crystal & symmetry & system & method & calculated E$_{gap}$ [eV] \\
\hline
Ba$_{2}$FeNbO$_{6}$ & #38 & spin polarization neglected & PBEsol & 0.0 \\
NbW$_{2}$PdSi$_{5}$ & #8 & - & PBE & 0.0 \\